[r2SCAN molecular dynamics] H-terminated Si(111) with an additional 5.2 H per nm², recoil ejection of H from the surface, outermost H atom with 1 H-Si bond to the surface, 4.29 eV recoil along the outward surface normal, 1.15 nm² cell, 0 K, single trajectory: outward z-displacement of H at time 1.92 fs = 0.54 Å, outward z-displacement of H at time 4.08 fs = 1.06 Å, outward z-displacement of H at time 6.82 fs = 1.56 Å, outward z-displacement of H at time 11.21 fs = 2.05 Å, outward z-displacement of H at time 20.06 fs = 2.52 Å